Calculated properties

bare a-InGaZnO₄, reaction BCl3 → BCl2* + Cl* (dissociative adsorption), 1.16 nm² surface cell
functional: r²SCAN+rVV10
remark: one patch of a glass that a learned potential made
zero-point correction to the reaction energy (from the separated reactants to the product): 0.04 eV

bare W(110), reaction TaCl5 → TaCl4* + Cl* (dissociative adsorption), 1.13 nm² cell
functional: r²SCAN+rVV10
ZPE correction to the reaction energy, separated reactants → product: 0.02 eV

Si(100)-(2×1) passivated with one H per dimer atom (two per dimer), etch step (*Si)2(*SiH)SiH + F2(g) → (*Si)2(*SiH)SiF + HF(g) (F2 replacing H), surface unit cell of 1.18 nm²
functional: r²SCAN+rVV10
ΔE_ZPE for the reaction, from isolated reactants to isolated products: 0.05 eV

Si0.5Ge0.5(100)-(2×1), with one H on each dimer atom, etch step (*Ge)2(*GeH)SiH + H(g) → (*Ge)2SiH2 + *GeH• (H• breaking the Si-Ge dimer bond, from the Si side), at a site where one Si atom starts bonded to H at 1.49, Ge at 2.38, Ge at 2.39, Ge at 2.44 Å, 1.22 nm² cell
functional: r²SCAN+rVV10
remark: one random arrangement of the alloy
ZPE correction to the reaction energy (separated reactants → product): 0.18 eV